tetragonal ZrPt$_{2}$Zn$_{2}$ (I4/mmm, No. 139) by r2SCAN => ε$_{1}$ at 633 nm -1.3, imaginary part of the dielectric function at 633 nm 16
orthorhombic Nb$_{14}$RhSn (Cmmm, No. 65) by r2SCAN => ε$_{1}$ at 633 nm -8.7, imaginary part of the dielectric function at 633 nm 26
tetragonal Co$_{3}$Ni (P4/mmm, No. 123) by r2SCAN => ε$_{1}$ at 633 nm -11, imaginary part of the dielectric function at 633 nm 19
orthorhombic Mg$_{3}$In$_{2}$Al (Cmmm, No. 65) by r2SCAN => ε$_{1}$ at 633 nm -32, imaginary part of the dielectric function at 633 nm 35